Simulation summary

| Formula | Symmetry | System | Theory | Remark | d_NN(Se–Si) [Å] | Se–Si stretching force constant for the nearest Si atom [eV/Å²] | Se–Si distance to the 2nd nearest Si atom [Å] | Bond-stretching force constant between selenium and its 2nd closest silicon atom [eV/Å²] | 3rd shortest Se–Si interatomic distance [Å] | Se–Si bond-stretching force constant k (3rd closest Si atom) [eV/Å²] |
|---|---|---|---|---|---|---|---|---|---|---|
| β-Si3N4 | P63/m | Se on N's site, 2c (on the threefold axis) N site, charge -1 | HSE06 | its small supercell probably lowers the symmetry | 2.14 | 16.5 | 2.16 | 15.5 | 3.06 | 1.5 |